First-principles data

When oldhamite (CaS) is calculated with MPB, on r2SCAN+rVV10 with the gap of HSE06, the smallest centre-to-centre separation of a waveguide pair at λ = 633 nm is 940 nm.
When monoclinic zirconium titanium tin oxide Zr3TiSn4O12 (Pm) is calculated with MPB, on r2SCAN with the gap of HSE06, the smallest centre-to-centre separation of a waveguide pair at λ = 633 nm is 768 nm.